crystal, symmetry, theory, result
TlHg3As2Cl3, "Pbcm, #57", r2SCAN+rVV10, formation energy from the elements -0.65 eV per atom
YMg2Ga6, "P6/mmm, #191", r2SCAN, avg. Bader vol. (Y) 16.1 Å3; avg. Bader vol. (Mg) 7.0 Å3; avg. Bader vol. (Ga) 23.4 Å3